The etch step *Al + *Br → AlBr(g) (the Al is an adatom, and takes Br from the terrace) on NiAl(110) with 1.1 Br per square nanometre adsorbed on its terrace (0.92 nm² cell) was studied in r2SCAN+rVV10, where its Al-Br separation at the saddle point (bond formed in the reaction) equals 3.05 Å, its r(Al-Br) at the TS, bond broken equals 2.53 Å, its Ni–Br distance at the saddle point, shorter of two bonds broken by the reaction equals 2.65 Å, its Ni–Br distance at the saddle point, longer of two bonds broken by the reaction equals 3.29 Å and its lower bound on the imaginary frequency of the transition state equals 55 cm⁻¹.